We ran PET-OMat-S (machine-learned potential) on orthorhombic molybdenum manganese nitride MoMnN in Fdd2, No. 43 and found that its energy relative to the I-4m2 order is -6.781 meV/atom. When orthorhombic cadmium mercury telluride Cd2HgTe3 in C222_1, No. 20 is calculated with DFT-LDA (remark: doubtful: it includes the strain energy of another functional's geometry), the energy relative to the I-4m2 order is 0.337 meV/atom. We ran DFT-LDA on Ti3Pt3Ge2Si in C222 (remark: doubtful: it includes the strain energy of another functional's geometry) and found that its energy relative to the I-4m2 order is -0.801 meV/atom. We ran LAK on orthorhombic hafnium zirconium titanium nitride HfZrTi2N4 in Fmmm, No. 69 (remark: doubtful: it includes the strain energy of another functional's geometry) and found that its energy relative to the I-4m2 order is 6.512 meV/atom. We ran DFT (PBE) on monoclinic hafnium cobalt nickel silicide HfCoNiSi2 in C2, No. 5 (remark: doubtful: it includes the strain energy of another functional's geometry) and found that its energy relative to the I-4m2 order is -11.17 meV/atom. When orthorhombic Hg3SeTe2 in C222_1, No. 20 is calculated with WC, the energy relative to the I-4m2 order is -2.634 meV/atom.